Calculated properties

rev-vdW-DF2 on r2SCAN+rVV10 geometries predicts that the reaction La-O + NH3 → La-NH2 + H-O of one molecule with one La-O bond in amorphous La2Hf2O7 (at one 2.41 Å bond picked for a low transition state and for a low product, with the attacked La bonded to 6 O, and the leaving O to 1 Hf and 2 La at angles of 86° and 117° to the bond) (remark: barely checked against measurements; a learned potential made the glass; other bonds change too; probably about 0.2 eV too low, to judge by coupled cluster on molecules; the search is unsure in glasses with a metal; next to no barrier is left with zero-point energy) has an E_act with respect to the molecule's most favorable state next to the bond of 0.18 eV.
HSE06-D3(BJ)//r2SCAN+rVV10 with a ωB97M-V cluster correction predicts that the reaction O-Zr(C5H5)(NMe2)2* + H2 → O-ZrH(C5H5)(NMe2)* + HNMe2 (co-reactant's ligand exchange; following O-H* + ZrCp(NMe2)3 → O-Zr(C5H5)(NMe2)2* + HNMe2; the grafted Zr is bonded to one O of the surface) on low-cristobalite SiO2(101) carrying 4.9 single (Q³) SiOH groups per 100 Å² (1.63 nm² cell) (remark: r2SCAN+rVV10 missed its lab check on barriers) has an activation energy Ea measured from the adsorbed state of 1.13 eV and an E(TS) − E(separated reactants) of 1.03 eV.
rev-vdW-DF2//r2SCAN+rVV10 gives the ligand transfer F* + AlH(CH3)2 → H* + AlF(CH3)2, which hands H to a top Al atom (originally bonded to 3 O and 3 F) on fluorinated α-phase Al2O3(0001) with 15.3 F per square nanometre (1.37 nm² cell) (remark: r2SCAN+rVV10 missed its lab check on barriers; a lower path may exist) an Ea from the adsorbed state of 1.65 eV, an energy of the TS referenced to the separated reactants of 1.33 eV, a reverse barrier from an intermediate of 1.58 eV and an overall energy barrier, desorption included (largest energy rise from any state to any later state) of 1.65 eV.
HSE06-D3(BJ)//r2SCAN+rVV10 predicts that the reaction PH2C(CH3)3(g) → PHC(CH3)3* + H* (dissociative adsorption) at the two atoms of one dimer (bare Ge and bare Ge) on adsorbate-free Ge(001)-(2×1) (2.56 nm² cell) (remark: r2SCAN+rVV10 missed its lab check on barriers) has an Ea from the adsorbed state of 1.01 eV, an apparent barrier referenced to separated reactants of -0.68 eV and an activation energy of the reverse reaction of 1.15 eV.
HSE06-D3(BJ)//r2SCAN+rVV10 gives the etch step (*Ge)2(*GeH)Si(OH) + H2O(g) → (*Ge)2Si(OH)2 + *GeH2 (H2O breaking the Si-Ge dimer bond) on dimerized Si0.5Ge0.5(100)-(2×1) with all dimer atoms singly capped by hydrogen (at the Si that starts bonded to O at 1.66, Ge at 2.39, Ge at 2.39 and Ge at 2.46 Å, whose 2.46 Å bond breaks, 1.22 nm² cell) (remark: r2SCAN+rVV10 missed its lab check on barriers; one random arrangement of the alloy) an Ea (from the adsorbed state) of 1.29 eV.
r2SCAN+rVV10 predicts that the reaction AlMe2* → AlMe* + Me* (further dissociation; following AlMe3 → AlMe2* + Me*; the grafted Al is bonded to two Al of the surface) on Al(111) surface, no adsorbates or surface termination groups (1.10 nm² cell) (remark: not checked against measurements) has a ΔE‡ of 0.29 eV and an activation energy of the reverse reaction of 0.12 eV.
rev-vdW-DF2//r2SCAN+rVV10 predicts that the reaction AlMe2* → AlMe* + Me* (further dissociation; following AlMe3 → AlMe2* + Me*; the grafted Al is bonded to three Cu of the surface) on Cu(111) surface, no adsorbates or surface termination groups (0.88 nm² cell) (remark: not checked against measurements) has a ΔE‡ of 0.59 eV and an activation energy of the reverse reaction of 0.26 eV.
r2SCAN+rVV10 predicts that the etch step F(g) → F (on its neighbour Si), with the surface's Si-Si parted (the first reaction of F• near the C-Si back bond of (*Si)CF3; once the site has reacted with 2 F2; C in place of the reacting Si atom) on silicon (100)-(2×1) with a single fluorine on each dimer atom (1.18 nm² cell) (remark: this method missed its lab check on barriers; another bond may react more easily; no saddle was found; semilocal DFT tends to lower or remove radicals' barriers) has a forward activation energy, relative to the initial state (IS) of 0.00 eV.